Within r2SCAN molecular dynamics, the recoil ejection of MoF from the surface of initially bare Mo(110), then modified (added F: 4.8 per nm²) (kick along the outward normal to the group MoF as a whole with ligands that it shared with its neighbours, which has 10 Mo-Mo, 1 Mo-F and 2 F-Mo bonds to the surface and whose Mo lies 1.37 Å below the highest atom, 0.84 nm² cell at 0 K) (remark: not checked against measurements) is found to have an outward E_kin of MoF after escape (estimate for 9.81 eV recoil) of 0.07 eV, an outward E_kin of MoF after escape (estimate for 10.35 eV recoil) of 0.58 eV and an outward E_kin of MoF after escape (estimate for 12.26 eV recoil) of 2.62 eV. Within r2SCAN (VASP), Na solute atom at an Cd lattice site near the I2 SF on (0001) of cadmium(II) selenide (P63mc) (q = -1) (remark: not checked against measurements; uncertain by about 0.01 eV from the potential step across the fault) is found to have a dopant segregation energy at the site closest to the fault plane, taken from the side of the polar fault with the lower dopant energy, negative values meaning segregation is favored of 0.034 eV and a dopant segregation energy at the most favorable site near the fault, taken from the side of the polar fault with the lower dopant energy, negative values meaning segregation is favored of 0.006 eV. Within r2SCAN+rVV10, vacancy-compensated Mg-doped Hf0.5Zr0.5O2 in the antipolar Pbca structure, 6.25% Mg on cation sites, 3.12% V_O on O sites (epitaxially strained to the (111) plane of the polar phase at 0% biaxial strain, in its own lowest-energy orientation, single Hf15Zr15Mg2O62 SQS) (remark: not checked against measurements) is found to have a short lattice constant of the pseudocubic cell of 5.014 angstrom, a median of the three pseudocubic lattice parameters of 5.087 angstrom and a largest pseudocubic lattice parameter of 5.217 angstrom. tetragonal (P42/nmc) HfO2 with Sc on 6.25% of the cation sites and Mo on 3.12% of the cation sites (stress-free, one quasi-random Hf29Sc2MoO64 cell) was studied in r2SCAN+rVV10 (remark: not checked against measurements), where its ε∞ (mean) equals 4.84. Within HSE06 on r2SCAN geometries, a Ga atom (neighbours O at 1.84, 1.86 and 1.93 Å; H at 1.58 Å; nearest metal In at 2.90 Å; 1.58 Å from the defect) at an O vacancy with one H 6.0 Å away (charge -1; as H on metal; the missing O was bonded to 1 In and 2 Ga; the metals nearest to the vacant site are In at 2.0 Å, Zn at 2.3 Å, Ga at 2.5 Å, Ga at 3.0 Å and In at 3.1 Å) in amorphous multicomponent oxide with In, Ga and Zn cations in a mole ratio of 2:3:1 (remark: such values missed their lab check; a learned potential made the glass; it may ionize in a larger cell; metals trap two of the electrons, and in HSE06 such forms are almost never as stable as charge +1; the sign means little, as η is near 1) is found to have a ⁷¹Ga quadrupole coupling constant (C_Q) of -21.2 MHz and a quadrupolar asymmetry parameter ηQ of 0.92. Sn adatom at a close-packed Au(100) step was studied in transition-state theory on r2SCAN+rVV10 (remark: this method missed its lab check on barriers), where its hopping rate per path for step descent at 25 °C equals 0.00064 s⁻¹, its hopping rate per path for step descent at 100 °C equals 0.83 s⁻¹, its hopping rate per path for step descent at 250 °C equals 3000 s⁻¹ and its hopping rate per path for step descent at 400 °C equals 270000 s⁻¹. Mn on Si's site at the 30° Shockley partial in Si (Fd-3m) (Burgers vector 1/6⟨112⟩, line along ⟨110⟩, glide plane (111), core structure: glide set, with its core atoms paired along the line, one defect per 15.4 Å of line) was studied in r2SCAN (remark: this method missed its lab check), where its binding energy to the dislocation (positive = attractive) at a Fermi level 0.14 eV above the VBM equals 0.87 eV and its binding energy to the dislocation (positive = attractive) at a Fermi level 0.73 eV above the VBM equals 1.06 eV. The reaction Ni(CO)4 → Ni(CO)3* + CO (neutral ligand's displacement) on hydroxyl-covered α-Al2O3(0001) surface bearing 15.3 bridging OH groups nm⁻² (lateral cell area of 1.37 nm²) was studied in RPBE//r2SCAN+rVV10 (remark: not checked against measurements), where its reactant adsorption energy (negative if bound) equals 0.31 eV, its energy change on going from the separated reactants to the separated products equals 1.11 eV, its energy of reaction from isolated reactants to adsorbed products, before any product desorbs equals 1.16 eV and its E_des of the gaseous product equals -0.06 eV. An In atom (bonded to 5 O; 3.83 Å from the defect) at an O vacancy (charge +2; the missing O was bonded to 1 In and 3 Zn; nearest metals Zn at 1.8 Å, Zn at 2.0 Å, Zn at 2.2 Å, In at 2.4 Å and Ga at 3.5 Å) in amorphous multicomponent oxide with In, Ga and Zn cations in a mole ratio of 1:1:4 was studied in r2SCAN (remark: not checked against measurements; a learned potential made the glass; without the cell's charged background, about 0.2 eV higher per unit of positive charge; with the core hole its sign may differ), where its ΔEB(In 1s, initial state) with respect to the pristine-film In average equals 0.03 eV and its initial-state indium 1s core-electron binding energy minus that of the same atom without the defect equals -0.10 eV. the reaction CF3C(O)2CC(CF3)O* → CC(CF3)O* + CF3C(O)O* on Ir(100) was studied in harmonic transition-state theory on RPBE//rev-vdW-DF2, where its log10 k_fwd (s⁻¹) at 200 °C equals 10.4, its log10 k_fwd (s⁻¹) at 300 °C equals 10.9, its log10 k_fwd (s⁻¹) at 400 °C equals 11.3 and its lg(k_rev/s⁻¹) at 300 °C, site-normalised, unit coverages equals -2.5. Within HISS + one-dimensional multiphonon theory with HSE06 coupling, v_Ga-Sn_Ga in indium gallium zinc oxide (P2/m) (cation-ordered structure, total magnetic moment 1 μB for q = +1 and 2 μB for q = 0, metastable configuration at q = +1) (remark: may be a broken-symmetry spin state; one charge is never the lowest (negative U); the spin is unsure; the carrier's state changes on the way, so the curve is extrapolated; from an extrapolated curve; other routes probably dominate; such values missed their lab check badly, and real capture can be far faster) is found to have a direct MPE electron capture cross section at 300 K (initial charge +1) of 2.4e-19 cm². RuSi (Pm-3m) (in tension along [221], other stresses relaxed) was studied in r2SCAN, where its effective elastic modulus of the slowest sound wave at tensile strain ε = 5% equals 70.8 GPa. The point defect W_i in cubic gallium monoarsenide (charge +1, spin 1/2, about C3v symmetry, nucleus: As with 4 Ga at 2.48 to 2.59 Å and 1 W at 2.78 Å, 2.78 Å from the atom with the most spin, mean of 3 alike) was studied in r2SCAN on HSE06 geometries, where its eQV_zz/h at the ⁷⁵As nucleus equals 30.3 MHz and its Voronoi spin population of the atom equals 0.054 electrons. Within DD-PBE0 on HSE06 geometries, the point defect Rh_In in cubic diindium trioxide (charge +2, spin 1, on the In site with 6 O at a mean 2.18 Å, about Ci symmetry, nucleus: In with 6 O at 2.10 to 2.39 Å, 3.37 Å from the atom with the most spin, mean of 2 alike) (remark: the isotropic part lacks core polarization) is found to have a Fermi contact hyperfine parameter a of ¹¹⁵In of -2.14 MHz and an anisotropic ¹¹⁵In hyperfine interaction constant b (A∥ = a + 2b) of 3.27 MHz. Within HSE06, interstitial-type O defect near the boundary of non-crystalline SiO2 on non-crystalline InGaZnO4 (site in a-InGaZnO4 at 3.7 Å from interface no. 1, bound to 1 O in the +2 state and to 2 Ga plus 1 In in the -2 state, Fermi energy at the a-InGaZnO4 valence band edge, vs. O2 molecules) (remark: one site in one model; includes a wider rearrangement of the stack; not converged with the cell's size; its depth differs with its charge; not checked against measurements) is found to have a formation energy (q = +2) of -2.07 eV and a formation energy (q = -2) of 5.21 eV. Within DD-RSH-CAM, C on Mg's site in rutile MgF2 (P42/mnm) is found to have a highest stable defect charge state of 2 e and a minimum stable charge state of -4 e. WCl6_ad on the Si termination of tetragonal WSi2(112) already bearing H adatoms at an areal density of 7.2 nm⁻² (lateral cell area: 1.24 nm²) was studied in optB88-vdW//rev-vdW-DF2 (remark: the same calculation in rev-vdW-DF2 missed its lab check on clean surfaces; the layer rearranges into a higher form than its reference, and a lower one may exist; a ligand has nearly left the adsorbed molecule; an adsorbed state may be short-lived), where its adsorption energy difference from the bare surface (positive if weaker) equals 0.45 eV. Within r2SCAN, Si_Y-Ge_Y in cubic yttrium sesquioxide (Ia-3) (charge -2, C1 symmetry, local vibrational mode: the 3rd highest of 3, mainly a stretch of O-Si) (remark: its lab check passed, but had no case like this) is found to have a harmonic vibrational frequency shift on substituting ³⁰Si for the defect's ²⁸Si of -4.7 cm-1 and a Δω_harm (¹⁶O → ¹⁸O at an O site 1.70 Å from the defect Si) of -18.6 cm-1. the third transition state in the aqueous oxidation of the Ge-Si bond of GeH2(OH)-SiH3 (a cluster model of SiGe) by H2O2 with HCl (3 further explicit waters, etchant at 1 mol/L, its parts already together, multistep oxidation; at this point: Ge-O forms, O-O breaks and H transfer) was studied in B3LYP-D4/C-PCM, where its interatomic distance r(Ge-Si) for the bond to the departing group equals 3.043 angstrom, its imaginary frequency magnitude equals 321 cm-1, its r(Ge–O, forming) equals 2.542 angstrom and its angle between the incoming and leaving groups at the reaction center equals 34 °. Within r2SCAN, Al-doped InAs (F-43m, 2.8×10²⁰ cm⁻³, 1.56% of In sites substituted) (ordered neutral dopants, r2SCAN+rVV10 lattice parameters of the pristine host, spin-orbit coupling neglected) (remark: not checked against measurements) is found to have an rms electron–impurity matrix element times supercell volume at momentum transfer 0.45 Å⁻¹, 1.25 eV from the band edge of 28 eV Å³. The point defect B_Be in wurtzite beryllium monoxide (net magnetization 1 μB (q = -2), 0 μB (q = -3), metastable geometry for q = -2) was studied in HISS (remark: one charge is never the lowest (negative U); such values missed their lab check), where its Franck–Condon relaxation energy in charge state -2 after a vertical transition from charge state -3 equals 2.63 eV and its Franck–Condon relaxation energy in charge state -3 after a vertical transition from charge state -2 equals 2.58 eV. Si_C-Al_Si in 4H-carborundum (on the quasi-cubic site of C and the quasi-cubic site of Si, net spin 1 μB at charge 0 and 0 μB at charge -1) was studied in DD-r2SCAN (remark: the pair isn't bound at some charges; such values missed their lab check), where its luminescence band width at 0 K for capture of an electron by the defect with charge 0 equals 0.41 eV and its spectral width of the emission at T = 0 K (h⁺ capture, initial q = -1) equals 0.39 eV. Within r2SCAN+rVV10, (Li, Hf)-codoped AlN in the rocksalt structure (8.33% and 16.7% of cation sites, respectively) (zero external stress, random alloy modelled by one Al36Hf8Li4N48 SQS) is found to have a CN_eff(N) of 5.7 and a mean bond length around N of 2.065 angstrom. Within RPBE + harmonic transition-state theory on rescaled r2SCAN geometries and vibrations, F migration by the interstitial mechanism in Ti2AlC (P63/mmc) (in the fastest direction, within the (001) plane, under 1 bar each of HF and H2, as if the solution stayed dilute and no compound formed) (remark: not checked against measurements; one saddle of the network is mostly a move of host atoms, with an assumed prefactor) is found to have a log₁₀ of the permeability Φ (atoms m⁻¹ s⁻¹) at 100 °C of 5.3, a log₁₀ of the permeability Φ (atoms m⁻¹ s⁻¹) at 400 °C of 10.9 and a log₁₀ of the permeability Φ (atoms m⁻¹ s⁻¹) at 800 °C of 13.7.